Calculated properties

Compound & Method & Remark & Energy change on moving the defect from bulk WSi2 to the boundary (negative if energetically favourable) [eV] \\
\hline
diffusion of the interstitial B along the (114)[1-10] symmetric tilt grain boundary in C11b WSi2 & r2SCAN meta-GGA & not checked against measurements & -1.84 \\